First-principles data

Within rMGGAC, CaTaNbO6 (Cm) is found to have an effective mass of electrons of 1.51 m0. In2Ga3As4Bi (I-4m2) was studied in PBEsol (remark: metallic, and in good metals electrons carry most of the heat; the lattice part leaves out scattering by electrons, so may be too high), where its lowest zone-centre optic mode frequency (negative when imaginary) equals 14.01 cm-1, its directionally averaged lattice thermal conductivity κL at room temperature equals 2.790 W/mK, its κL (⊥ c, 300 K) equals 3.626 W/mK and its average κL at room temperature (isotopically pure) equals 2.814 W/mK. Within PET-OMat-S (machine-learned potential), Ga2Al2PSb3 (Amm2) is found to have a Debye temperature from elastic constants of 280.9 K. Within TM, HfZr2Al (I4/mmm) is found to have an electronic density of states near the Fermi level (within about 0.2 eV) of 0.824 states/eV per atom and a mean carrier speed at the Fermi energy of 3.245 10⁵ m/s. K2AuH (R-3m) was studied in WC, where its effective mass of electrons equals 0.39 m0. Within r²SCAN+D3(BJ), NbSn3S8 (P-3m1) (1 GPa) is found to have a (V − V0)/V0 of -3.082 %. CaZnGe2 (R-3m) was studied in r2SCAN, where its density equals 4.934 g/cc, its ⟨dNN⟩ equals 2.729 angstrom, its lattice parameter along the a axis equals 4.313 angstrom, its unit-cell parameter c equals 15.71 angstrom and its mean distance d_avg of the 3 nearest atoms from the Ge site equals 2.600 angstrom. VCr3Se5S (P1) was studied in PBEsol, where its net spin moment equals 0.99 μB/atom. La2GaSbTe6 (Cm) (on the lattice of La2InSbTe6) was studied in r²SCAN+D3(BJ) (remark: without LO-TO splitting), where its maximum zone-center phonon frequency (no LO-TO splitting) equals 238 cm-1. Sc3In2Al2N7 (R-3m) was studied in M08-SO, where its calculated band gap equals 4.50 eV. Within GAM, Fr2AgBiBr6 (Fm-3m) is found to have a relative permittivity εr (electronic contribution, averaged over directions) of 4.617, an isotropically averaged refractive index n(λ → ∞) of 2.149 and a birefringence (ne − no) of 0.000. Within r2SCAN, HgPb3S2Se2 (Pmm2) is found to have an electronic density of states near the Fermi level (within about 0.2 eV) of 0.056 states/eV per atom. NbMo7 (P4/mmm) was studied in PBEsol (remark: without LO-TO splitting), where its maximum zone-center phonon frequency (no LO-TO splitting) equals 273 cm-1. Ba4Li3AgSb4 (Imm2) was studied in HISS+SOC, where its calculated smallest direct gap equals 1.324 eV. Within PET-OMat-S (machine-learned potential), La2Rh4Zn5In (Cmmm) is found to have a ΔHf of -0.51 eV atom⁻¹. WInO4 (P21/c) was studied in SevenNet-0 (machine-learned potential), where its lowest zone-centre optic mode frequency (negative when imaginary) equals -222.1 cm-1.